DFT results

Task: estimate the DFT-LDA result for NbMoSe4 (space group R3m) (at 4 GPa).
Answer: density of states within about 0.4 eV of the Fermi energy 0.381 states/eV per atom

Task: estimate the BLYP result for Pt7In (space group Fm-3m, #225).
Answer: enthalpy of formation -0.2 eV per atom

Q: What does DFT-LDA give for MnCo2Ni5 (space group Cmmm, #65)?
A: The magnetic moment is 1.1 Bohr magnetons per atom.

Q: What does r2SCAN meta-GGA give for half-Heusler ErNiSb (space group F-43m) (+2% biaxial strain in the (110) plane, other dimensions held)?
A: The magnetic moment is 1.0 Bohr magnetons per atom.

Q: What does DFT-LDA give for TaP (space group Fm-3m)?
A: The polycrystalline longitudinal elastic wave velocity vl is 5.312 km s⁻¹, the shear sound speed (polycrystalline) is 2.733 km s⁻¹ and the Debye characteristic temperature from elastic data is 365.8 K.

Q: What does HSE06 hybrid DFT give for La2Ni3Pd4 (space group Fmmm) (on the lattice of La2Pt3Pd4)?
A: The calculated VBM–CBM gap is 0.0 eV.

Q: What does r2SCAN meta-GGA give for ZrNi6Zn (space group P-6m2, #187)?
A: The density of states within about 0.2 eV of the Fermi energy is 0.882 states/eV per atom, the spin polarization ratio near the Fermi energy is -50.86 % and the maximum local spin moment is 0.160 Bohr magnetons.

Task: estimate the GW (G0W0@r2SCAN) result for SiC (space group P63/mmc).
Answer: calculated VBM–CBM gap 1.8 eV
When SiC (hexagonal, P63mc) is measured, the band gap is 2.86 eV (single crystal, 300 K, indirect, optical absorption).

Task: estimate the DFT (PBEsol) result for MgTi3Ru4 (space group R-3m, #166) ((0001) in-plane biaxial strain of -1%).
Answer: calculated VBM–CBM gap 0.0 eV

Q: What does r2SCAN meta-GGA give for ZrWCoSi2 (space group I-4m2, #119) ((001) in-plane biaxial strain of -1.5%)?
A: The density of states within about 0.2 eV of the Fermi energy is 0.588 states/eV per atom, the spin polarization ratio near the Fermi energy is -12.57 % and the maximum local spin moment is 1.516 Bohr magnetons.

Task: estimate the PBEsol+DMFT result for Zr3TiCo4Ge4 (space group Pm) (+1.6% uniaxial strain along [100]).
Answer: calculated VBM–CBM gap 0.0 eV

Q: What does r2SCAN+D3(BJ) give for ordered VS0.25Se1.5Te0.25 (space group Cm, #8) (cell parameters taken from Mo4SSe6Te)?
A: The density of states within about 0.4 eV of the Fermi energy is 0.259 states/eV per atom, the spin polarization ratio near the Fermi energy is -24.78 % and the maximum local spin moment is 1.118 Bohr magnetons.